{"formula": "Σ3 (221̄)/(001) asymmetric tilt boundary with a [11̄0] tilt axis in diamond-structured C", "xc": "DFT (PBEsol)", "remark": "from thin grains and few k-points, so it can be tenths of an eV off; the two grains' band edges are offset, which narrows the gap; a lower structure may exist", "calculated band gap [eV]": 1.34}
{"formula": "m-ZrO₂ (1̄11) slab in vacuum (P21/c, 5 cation layers)", "case": "1 × (O → 2 Cl) per face per cell, cell area 44 Å²", "xc": "r2SCAN+rVV10", "remark": "not checked against measurements; the k-mesh can miss a band edge", "electron affinity (from the bulk band edge, mean of both faces) [eV]": 3.92}
{"formula": "a free-standing (111) film of 5 cation layers cut from rhombohedral (R3) HfO2", "case": "indexed on a 5.1 × 5.1 × 5.1 Å cell, with 1 × (OH⁻ added on the positive face and H⁺ added on the negative face) per 44 Å² cell, faces named by its polarization as cut", "xc": "r2SCAN+rVV10", "remark": "not checked against measurements; the film left that phase as it relaxed, and what it became depends on the search; sensitive to the arrangement of H; the k-mesh can miss a band edge", "ionisation energy (polarization's positive face) [eV]": 6.58, "ionisation energy (polarization's negative face) [eV]": 6.04, "electron affinity (polarization's positive face) [eV]": 2.19, "electron affinity (polarization's negative face) [eV]": 1.65, "calculated band gap (counting any surface states) [eV]": 4.39}
{"formula": "amorphous InGaZnO4 of low density (4.75 g/cm³)", "case": "O atom (bonded to 1 In and 2 Zn at 1.91 to 2.09 Å), defect-free, quenched sample 2", "xc": "LAK on r2SCAN geometries", "remark": "such values missed their lab check; a learned potential made the glass", "quadrupole coupling C_Q of ¹⁷O [MHz]": 4.84}
{"formula": "clean TiN(100) surface", "case": "tricarbonyl(trimethylenemethane)ruthenium adsorbed on a full inhibitor layer of 1,2,4-triazole (bound by triazole → C2H2N3* + ½ H2; 5.6 per nm²), A = 1.78 nm² per cell", "xc": "transition-state theory on optB88-vdW//r2SCAN+rVV10", "remark": "not checked against measurements; with estimated vibrations", "Arrhenius activation energy of molecular desorption (250 °C) [eV]": 0.63, "log10 of the rate constant of molecular desorption in s⁻¹ (150 °C)": 10.0, "log10 of the rate constant of molecular desorption in s⁻¹ (250 °C)": 11.5, "log10 of the rate constant of molecular desorption in s⁻¹ (350 °C)": 12.4}
{"formula": "a single Cu adatom at a close-packed step, with Si in every second site of its edge, of Cu(100)", "xc": "transition-state theory on RPBE with r2SCAN+rVV10's prefactor", "remark": "the same calculation in r2SCAN+rVV10 missed its lab check on barriers; the added element's arrangement is assumed; the prefactor is assumed, and may be tenfold off", "rate per path of descending the step by exchange (25 °C) [s⁻¹]": 21000, "rate per path of descending the step by exchange (100 °C) [s⁻¹]": 950000, "rate per path of descending the step by exchange (250 °C) [s⁻¹]": 7.3e+07, "rate per path of descending the step by exchange (400 °C) [s⁻¹]": 8.2e+08}
{"formula": "amorphous indium gallium zinc oxide with an atomic ratio of In:Ga:Zn = 1:4:1", "case": "interstitial H (charge -1; with two electrons trapped on metals)", "xc": "DFT (r2SCAN)", "remark": "not checked against measurements; a learned potential made the glass; without the cell's charged background, about 0.2 eV higher per unit of positive charge; with the core hole its sign may differ; some sites may ionize in a larger cell; some sites include a lasting rearrangement of the glass; most sites are probably less stable than at charge +1", "initial-state O 1s binding-energy shift (averaged over the O other than a hydroxyl's within 4 Å of the defect, relative to the same atoms without it, mean over 8 sites) [eV]": -0.10, "initial-state O 1s binding-energy shift (averaged over the O other than a hydroxyl's within 4 Å of the defect, relative to the same atoms without it, lowest of 8 sites) [eV]": -0.20, "initial-state O 1s binding-energy shift (averaged over the O other than a hydroxyl's within 4 Å of the defect, relative to the same atoms without it, highest of 8 sites) [eV]": 0.02}
{"formula": "amorphous indium gallium zinc oxide with an atomic ratio of In:Ga:Zn = 2:1:3", "case": "In atom (bonded to 6 O; 3.52 Å from the defect) at an O vacancy holding one H (charge -1; as H on metal; the missing O was bonded to 2 In and 1 Zn; nearest metals Zn at 1.8 Å, In at 2.1 Å, In at 2.3 Å, In at 3.3 Å and In at 3.4 Å)", "xc": "HSE06 on r2SCAN geometries", "remark": "such values missed their lab check, which had only other elements; a learned potential made the glass; metals trap two of the electrons, and in HSE06 such forms are almost never as stable as charge +1; includes a lasting rearrangement of the glass", "quadrupole coupling C_Q of ¹¹⁵In [MHz]": -174}
{"formula": "O in place of one Si atom in the top plane of the Si/Ti-terminated TiSi(210) surface", "case": "axes b < c < a", "xc": "r2SCAN+rVV10 on rescaled rev-vdW-DF2 geometries", "remark": "the same calculation in rev-vdW-DF2 missed its lab check on pure metals", "substitution energy (O taken from gaseous H2O minus H2, Si returned to solid Si) [eV]": -0.22, "segregation energy (from the like site 5.0 Å deep, negative if this site is favored) [eV]": -0.81}
{"formula": "amorphous Si₃N₄ surface with 4.3 NH₂ nm⁻² and 4.3 NH nm⁻²", "case": "reaction N-H* + SiMe(NMe2)3 → N-SiMe(NMe2)2* + HNMe2 (SiMe(NMe2)3 = tris(dimethylamino)(methyl)silane), A = 1.16 nm² per cell", "xc": "rev-vdW-DF2//r2SCAN+rVV10", "remark": "not checked against measurements; its edge-sharing tetrahedra may be unusually reactive; one patch of a glass that a learned potential made; the slab has a lower form", "reaction energy (from the separated reactants to the adsorbed products) [eV]": -0.92, "reaction energy (from the separated reactants to the separated products) [eV]": -0.49, "desorption energy of the gaseous product [eV]": 0.43}
{"formula": "the gas-phase dissociation AuMe(C2H4)⁺ → Au(C2H4)⁺ + CH3", "xc": "ωB97M-V//ωB97X-D3(BJ)", "remark": "not checked against measurements", "dissociation energy at 0 K [eV]": 1.47}
{"formula": "reaction SiH3CH3* → CH3* + SiH3* on Si-terminated IrSi(011) (axes b < a < c) precovered with 3.2 (Cp) per nm²", "case": "in-plane cell area 1.57 nm²", "xc": "RPBE//rev-vdW-DF2", "remark": "not checked against measurements", "reaction energy (each species adsorbed separately) [eV]": -0.63}